Computed values

Formula; Case; Method; Remark; log10(r/s⁻¹) per free site from the gas at 1 Torr and 100 °C; log10(r/s⁻¹) per free site from the gas at 1 Torr and 200 °C; log10(r/s⁻¹) per free site from the gas at 1 Torr and 300 °C; log10(r/s⁻¹) per free site from the gas at 1 Torr and 400 °C
α-cristobalite SiO2(101) slab with 4.9 single Si–OH groups per square nanometer of surface; "reaction O-GeMe3* + H → O-GeMe2* + CH4 (ligand's removal by a hydrogen atom; following O-H* + GeMe4 → O-GeMe3* + CH4; the grafted Ge is bonded to one O of the surface), periodic cell with a 1.63 nm² cross section"; transition-state theory on HSE06-D3(BJ)//r2SCAN+rVV10; not checked against measurements; -4.9; -2.8; -1.5; -0.5